Calculations on one Ru atom on free-standing pristine monolayer 1H-MoS₂, at 6% biaxial tension with rev-vdW-DF2 on r²SCAN+rVV10 geometries (remark: the same calculation in r2SCAN+rVV10 missed its lab check) yield a binding energy at the global-minimum site with respect to the free atom, positive if bound of 4.65 eV.